Task: estimate the r2SCAN+rVV10 on rescaled rev-vdW-DF2 geometries result for Al/Rh-terminated RhAl(110) with one Al atom 2.2 Å below the surface replaced by N (N moves off-site on relaxation) (remark: the same calculation in rev-vdW-DF2 missed its lab check on pure metals).
Answer: substitutional impurity formation energy (μ_N set by gaseous NH₃ minus 3/2 H₂, μ_Al by bulk solid Al) 5.44 eV and E_seg (vs. equivalent site 4.3 Å deep, negative when this site is preferred) -0.73 eV

Task: estimate the rev-vdW-DF2 result for a single Ta_Al defect 5.4 Å beneath the Al-terminated Al₃Ti(110) surface (remark: this method missed its lab check on pure metals).
Answer: ΔE_sub (Ta from Ta(s), Al to Al(s)) 1.29 eV

Task: estimate the r2SCAN+rVV10 on rescaled rev-vdW-DF2 geometries result for P-doped Pd(111) (one substitutional P in the topmost layer) (remark: the same calculation in rev-vdW-DF2 missed its lab check on pure metals).
Answer: substitutional impurity formation energy (μ_P set by gaseous PH₃ minus 3/2 H₂, μ_Pd by bulk solid Pd) -1.98 eV and E_seg (vs. equivalent site 4.5 Å deep, negative when this site is preferred) -0.78 eV

Task: estimate the r2SCAN+rVV10 on rescaled rev-vdW-DF2 geometries result for substitutional F on the Si site 2.8 Å below the Si/Ti-terminated C54-TiSi₂(131) surface (shortest axis a, longest axis c) (remark: the same calculation in rev-vdW-DF2 missed its lab check on pure metals).
Answer: substitutional formation energy E_f (μ_F from gaseous HF minus 1/2 H₂, μ_Si from bulk solid Si) 1.72 eV and E_seg (vs. equivalent site 4.6 Å deep, negative when this site is preferred) -0.12 eV

Q: What does rev-vdW-DF2 give for Ni/Si-terminated NiSi(010) with one Ni atom 0.1 Å below the surface replaced by Ti (axis convention b < a < c, Ti relaxes away from the substitutional site) (remark: this method missed its lab check on pure metals)?
A: The reaction energy for substituting Ti for Ni, consuming solid Ti and forming ferromagnetic solid Ni is 0.16 eV and the E_seg (vs. equivalent site 5.0 Å deep, negative when this site is preferred) is -1.18 eV.

Q: What does BEEF-vdW on rescaled rev-vdW-DF2 geometries give for Si-terminated NbSi₂(101̄2) with one Nb atom 1.2 Å below the surface replaced by Ni (remark: the same calculation in rev-vdW-DF2 missed its lab check on pure metals)?
A: The ΔE_subst with ferromagnetic Ni(s) as source and Nb(s) as sink is 0.89 eV and the E_seg (vs. equivalent site 4.1 Å deep, negative when this site is preferred) is -1.46 eV.

Q: What does rev-vdW-DF2 give for Ge in place of one Al atom 4.1 Å below the Al/Co-terminated CoAl(110) surface (remark: this method missed its lab check on pure metals)?
A: The ΔE_sub (Ge from Ge(s), Al to Al(s)) is 0.82 eV.

Task: estimate the rev-vdW-DF2 result for Cu in place of one Si atom in the top plane of the Ru/Si-terminated CsCl-type RuSi(110) surface (remark: this method missed its lab check on pure metals).
Answer: ΔE_sub (Cu from Cu(s), Si to Si(s)) 1.42 eV and E_seg (vs. equivalent site 4.2 Å deep, negative when this site is preferred) 0.01 eV

Q: What does RPBE on rescaled rev-vdW-DF2 geometries give for B in place of one Co atom in the top plane of the ferromagnetic Co(0001) surface (remark: the same calculation in rev-vdW-DF2 missed its lab check on pure metals)?
A: The B-for-Co substitutional energy with μ(B) = E(BH₃, gas) − (3/2)E(H₂, gas) and μ(Co) = E(FM bulk Co) per atom is -0.30 eV and the E_seg (vs. equivalent site 4.0 Å deep, negative when this site is preferred) is -0.56 eV.

Q: What does RPBE on rescaled rev-vdW-DF2 geometries give for Si-terminated PtSi(011) with one Pt atom 1.0 Å below the surface replaced by Cu (lattice constants ordered b < a < c) (remark: the same calculation in rev-vdW-DF2 missed its lab check on pure metals)?
A: The ΔE_sub (Cu from Cu(s), Pt to Pt(s)) is 1.50 eV and the E_seg (vs. equivalent site 4.0 Å deep, negative when this site is preferred) is 0.06 eV.

Q: What does r2SCAN+rVV10 on rescaled rev-vdW-DF2 geometries give for Cu-substituted θ-CuAl₂(001) (Al-terminated, one Al → Cu, site depth 4.7 Å) (remark: the same calculation in rev-vdW-DF2 missed its lab check on pure metals)?
A: The ΔE_sub (Cu from Cu(s), Al to Al(s)) is 0.34 eV.

Q: What does BEEF-vdW on rescaled rev-vdW-DF2 geometries give for fluorine incorporated at one Si lattice site 4.4 Å beneath the Si-terminated (112) surface of WSi₂ (tetragonal) (remark: the same calculation in rev-vdW-DF2 missed its lab check on pure metals)?
A: The substitutional formation energy E_f (μ_F from gaseous HF minus 1/2 H₂, μ_Si from bulk solid Si) is 3.55 eV.